Calculated properties

* NbV3Te8 (space group R-3m), atomically thin sheet, thickness 1 layer: BEEF-vdW (remark: doubtful: the cells may differ in a second way, such as a distortion that only some of them made, so their differences needn't come from the stated change) work function 4.89 eV